DFT results

CsZnInP2 (C2/m) by DFT-r2SCAN → electron effective mass 0.39 m_e
triclinic MnTa2F12 (No. 2) by DFT-HSE06 (remark: doubtful) → electron effective mass 4.32 m_e
tetragonal ZrSnSiGeO8 (No. 119) by v2-sregTM → electron effective mass 0.42 m_e
Hf2Pt3S7Se3 (Cm), sheet, 1 layer by HSE06+D3(BJ) → electron effective mass 0.47 m_e
In2Si2Te5S, two-dimensional crystal by DFT-HSE06 → electron effective mass 0.36 m_e
PbMn2Br6 (C2/m) by r2SCAN+rVV10 → electron effective mass 1.71 m_e
monoclinic Ba4ZnCdAs2Sb2 (No. 8) by BLYP+D3(BJ) (remark: doubtful: the gap is so narrow that the bands may be inverted) → electron effective mass 0.13 m_e
tetragonal BaLaS2F (No. 129) by r2SCAN+SOC → electron effective mass 0.51 m_e
tetragonal Ba2SbH (No. 129) by DFT-PBEsol → electron effective mass 0.18 m_e
trigonal TiP2O6F2 (No. 164), two-dimensional crystal, 1 layer by DFT-r2SCAN → electron effective mass 1.04 m_e
monoclinic Ge3C5 (No. 8) by GFN1-xTB (tight binding) → electron effective mass 0.48 m_e
triclinic Mg4Sn3GeN8 (No. 1) by DFT-PBEsol → electron effective mass 0.17 m_e
monoclinic K3LaF6 (No. 12) by r2SCAN+SOC → electron effective mass 0.61 m_e
CsY2TlSe4 (P-6m2) by optPBE-vdW → electron effective mass 0.70 m_e
rhombohedral Be3HgTeS3 (No. 160) by DFT (LDA) → electron effective mass 0.19 m_e
Ba6Mg6AsP5H6 (P31m) by DFT-r2SCAN → electron effective mass 0.42 m_e
rhombohedral Cs3GaF6 (No. 148) by r2SCAN+SOC → electron effective mass 0.45 m_e
monoclinic InGa2Al2P5 (No. 8) by MS0 (remark: doubtful) → electron effective mass 0.37 m_e
monoclinic LiAg2VS3Se (No. 8) by DFT (LDA) (remark: doubtful) → electron effective mass 2.14 m_e
In6TeS2Se3 (Cm) by DFT (LDA) (remark: doubtful: the gap is so narrow that the bands may be inverted) → electron effective mass 0.07 m_e
half-Heusler ZrNiGe by DFT-PBEsol → electron effective mass 0.66 m_e
tetragonal AgAlSiTe4 (No. 82) by DFT-PBEsol → electron effective mass 0.41 m_e
rhombohedral Pb4SSe2Te (No. 160) by DFT-PBEsol (remark: doubtful: the gap is so narrow that the bands may be inverted) → electron effective mass 0.11 m_e
orthorhombic CaAg2GeF8 (No. 65) by HISS → electron effective mass 0.61 m_e